Computed values

amorphous SiO2 slab bearing 4.1 OH per square nanometer of surface, band of the antisymmetric Si-O stretch of O bonded to two Si (mixed with the bend of OH bonded to Si; one mode per cell) at the reacting site before the step O-H* + O-SiMe2(NMe2)* → (O)2SiMe2* + HNMe2 (earlier: SiMe2(NMe2)2 binds at O-H and loses NMe2 as HNMe2), 1.5 nm² surface cell by rev-vdW-DF2 (remark: such values missed their lab check in r2SCAN+rVV10; one small patch, and a learned potential made the glass) -> harmonic vibrational wavenumber ν̃ 1016 cm^-1